ClF$_3$ on the bare cobalt (0001) surface, coverage 1.19 per nm², reacted: split into Cl (on Co) and 3 × F (on Co), 3 Cl-F bonds opened
functional: rev-vdW-DF2
shortest bond from adsorbate Cl to surface Co: 2.28 Å